Simulation summary

GaRhO3 (space group #33)
functional: HSE06 hybrid DFT
theoretical band gap: 3.2 eV

NbW3 (space group #123)
functional: PBEsol, Reuss's bound at 300 K
BR (300 K, PBEsol): 280 GPa

RbPd2Sb2 (space group #12)
functional: r2SCAN meta-GGA
electron-phonon resistivity at 300 K: 52 μΩ·cm

YAgSe2 (space group #141)
functional: HSE06 hybrid DFT
E_f: -1.4 eV per atom